According to rev-vdW-DF2, C2H2 adsorbed on the Rh(111) surface precovered with 15.9 × 10^14 Si atoms/cm² (surface cell area 1.01 nm²) has a Bader net charge Q_ads of -1.64 e, an adsorption-induced work function change of -0.45 eV and a highest harmonic wavenumber of the adsorbate of 3079 cm⁻¹.

At the HSE06 on r2SCAN geometries level, an O atom (bonded to 2 Ga and 1 Zn; 3.45 Å from the defect) at an O vacancy (charge +2; the missing O was bonded to 2 Ga and 1 Zn; nearest metals Ga at 1.8 Å, Ga at 2.0 Å, Zn at 2.3 Å, Zn at 3.0 Å and Zn at 3.7 Å) in a-InGaZnO4 at a low density of 5.24 g/cm³ (remark: such values missed their lab check; a learned potential made the glass; includes a lasting rearrangement of the glass) shows a NQCC C_Q for ¹⁷O of -5.55 MHz.

At the r2SCAN+rVV10 level, the reaction O-Hf(NEtMe)3* + HCOOH → O-Hf(NEtMe)2(O2CH)* + HNEtMe (co-reactant's ligand exchange; following O-H* + Hf(NEtMe)4 → O-Hf(NEtMe)3* + HNEtMe; the grafted Hf is bonded to one O and one OH of the surface) on SiO2(101) surface (α-cristobalite) bearing 4.9 OH/nm² as single silanols (1.63 nm² surface cell) (remark: not checked against measurements; includes a rearrangement after desorption; other bonds change too) shows an energy cost of desorbing the gaseous product from the surface of -0.19 eV.

According to PBEsol, rutile-structured TiO2 with N-for-O substitutions and O vacancies (2 and 1, respectively, per 16 f.u.) (single-domain Cm phase, lowest-energy configuration sampled, clamped at its stress-free lattice, 0 K, parent rutile axes ordered a ≤ b) (remark: the same calculation in r2SCAN+rVV10 missed its lab check; the cell is polar, so this may be a frozen ferroelectric's response; undoped rutile TiO2 comes out much too soft) has an avg. static dielectric constant κ of 226, an a-axis static dielectric constant of 130, a static εr along b of 130 and a static k value in the c direction of 417.

According to RPBE, the Al vacancy on Li-terminated L12 Al3Li(100) (surface atoms displaced to the lowest-energy structure found in the as-cut cell) (remark: not checked against measurements; this form of the face wouldn't be stable in equilibrium) has an E_f,eff (300 °C, stoichiometric bulk reference) of -0.05 eV.

At the r2SCAN level, the (110) surface of TiC [Fm-3m] (15.3 Å slab, with a stepped cut in a cell of 4.33 × 6.12 Å) shows a work function of 4.18 eV. Experiment gives the (110) surface of TiC (Fm-3m) a work function of 3.7 eV ((110) face).

At the RPBE on rescaled r2SCAN geometries level, a free-standing 0.61 nm thick (100) film of Al3Sc [Pm-3m] (3 atomic layers, both faces Al-terminated) (remark: this method missed its lab check on elements' work functions) shows a work function of 4.38 eV.

At the ωB97M-V//ωB97X-D3(BJ) level, the gas-phase formation of GeHCl3 and SiH3SiH2Cl from GeCl4 and Si2H6 via ligand exchange (remark: not checked against measurements) shows a H(TS) − H(separated reactants) at 298 K on the singlet (S = 0) surface of 170.1 kJ mol⁻¹.

According to ωB97M-V//ωB97X-D3(BJ), I atom loss from gaseous CdI2 to form CdI (remark: not checked against measurements) has a bond dissociation energy at 0 K of 2.87 eV.

According to ωB97M-V/SMD//B3LYP-D4 with no outer waters, the aqueous conversion of [Ru(C2H3O3)(H2O)4]²⁺ (octahedral, doublet, ligand bound by 1 alcohol OH and 1 carboxyl O, protonated at coordinated alcohol O) to [Ru(C2H3O3)(H2O)5]²⁺ (octahedral, doublet, ligand bound by 1 alcohol O, protonated at carboxyl O) (balanced by liquid water; ligand, in any protonation state: glycolate) (remark: not checked against measurements) has a standard ΔG at 25 °C of 17.0 kJ mol⁻¹.

At the r2SCAN+rVV10 level, a free-standing (111) film of 3 cation layers cut from polar orthorhombic (Pca21) ZrO2 (polar axis c, with 4 × (O replaced by 2 F) on each face per 46 Å² cell) (remark: not checked against measurements; it may have no barrier to the lower form; only metastable) shows a d_1,2 (cation layers numbered from the P+ surface) of 3.200 angstrom and a d_2,3 (cation layers numbered from the P+ surface) of 3.102 angstrom.

At the r2SCAN+rVV10 level, the reaction Ru(tmm)(CO)3 → Ru(tmm)(CO)2* + CO* (Ru(tmm)(CO)3 = tricarbonyl(trimethylenemethane)ruthenium) at a full inhibitor layer of hexanethiol (bound by HexSH → C6H13S* + ½ H2; 6.1 per nm²), less one molecule per cell, on clean (111) surface of copper (1.48 nm² supercell) (remark: not checked against measurements; an unconfirmed saddle; the inhibitors move aside, over an unknown barrier) shows a transition-state level, with the zero of energy at the separated reactants of 1.99 eV, an ETS − EIS, with the adsorbed state as initial state (IS) of 2.56 eV and a change in transition-state energy due to the inhibitor (inhibited − uninhibited, most favorable site on each) of 2.75 eV.